First-principles data

| Compound | Symmetry | Theory | Result |
|---|---|---|---|
| ordered TiSb0.25As0.5P0.25 | #164 | DFT-r2SCAN | mean Bader basin volume V_Bader of Ti 10.6 Å^3; mean Bader basin volume V_Bader of Sb 29.4 Å^3; mean Bader basin volume V_Bader of As 24.8 Å^3; mean Bader basin volume V_Bader of P 22.2 Å^3 |
| Al2ZnAg2 | #15 | DFT-r2SCAN | mean Bader basin volume V_Bader of Ag 19.7 Å^3; mean Bader basin volume V_Bader of Zn 15.2 Å^3; mean Bader basin volume V_Bader of Al 12.7 Å^3 |
| LaIrPtGe2 | P4/nmm | DFT-r2SCAN | mean Bader basin volume V_Bader of La 20.4 Å^3; mean Bader basin volume V_Bader of Ir 21.4 Å^3; mean Bader basin volume V_Bader of Pt 23.1 Å^3; mean Bader basin volume V_Bader of Ge 15.0 Å^3 |
| Zr2ON2 | #1 | DFT-r2SCAN | mean Bader basin volume V_Bader of Zr 10.9 Å^3; mean Bader basin volume V_Bader of O 13.5 Å^3; mean Bader basin volume V_Bader of N 14.9 Å^3 |
| Zn5TaTi6 | #71 | DFT-r2SCAN | mean Bader basin volume V_Bader of Ti 11.9 Å^3; mean Bader basin volume V_Bader of Ta 22.9 Å^3; mean Bader basin volume V_Bader of Zn 18.8 Å^3 |
| GaSiP3 | #62 | DFT-r2SCAN | mean Bader basin volume V_Bader of Ga 12.8 Å^3; mean Bader basin volume V_Bader of Si 8.6 Å^3; mean Bader basin volume V_Bader of P 23.3 Å^3 |
| Y12Ni5Ga | Immm | DFT-r2SCAN | mean Bader basin volume V_Bader of Y 21.5 Å^3; mean Bader basin volume V_Bader of Ni 27.7 Å^3; mean Bader basin volume V_Bader of Ga 42.0 Å^3 |
| Y2Rh5CuSi2 | P4/mbm | DFT-r2SCAN | mean Bader basin volume V_Bader of Y 13.6 Å^3; mean Bader basin volume V_Bader of Rh 19.1 Å^3; mean Bader basin volume V_Bader of Cu 13.7 Å^3; mean Bader basin volume V_Bader of Si 10.7 Å^3 |
| Au2BaSi2 | #129 | DFT-r2SCAN | mean Bader basin volume V_Bader of Ba 23.9 Å^3; mean Bader basin volume V_Bader of Au 24.4 Å^3; mean Bader basin volume V_Bader of Si 16.9 Å^3 |
| Ga5HfSc4 | #123 | DFT-r2SCAN | mean Bader basin volume V_Bader of Sc 12.3 Å^3; mean Bader basin volume V_Bader of Hf 16.6 Å^3; mean Bader basin volume V_Bader of Ga 23.7 Å^3 |
| PtK6As2 | #166 | r²SCAN+rVV10 | mean Bader basin volume V_Bader of K 23.8 Å^3; mean Bader basin volume V_Bader of Pt 37.9 Å^3; mean Bader basin volume V_Bader of As 48.7 Å^3 |
| Mo6BaTe3S3 | #174 | r²SCAN+rVV10 | mean Bader basin volume V_Bader of Ba 27.1 Å^3; mean Bader basin volume V_Bader of Mo 14.7 Å^3; mean Bader basin volume V_Bader of Te 39.8 Å^3; mean Bader basin volume V_Bader of S 25.9 Å^3 |